Sc2Ti2O7 [Fd-3m] was studied in Meep, on r2SCAN with the gap of HSE06, where its flat-lens zone efficiency at λ = 365 nm equals 86 %.
Within Meep, on r2SCAN with the gap of HSE06, BiScO3 [Pnma] is found to have a flat-lens zone efficiency at λ = 365 nm of 87 %.